Simulation summary

InAlPAs in P3m1
functional: MS2
volume: 24.1 A^3/atom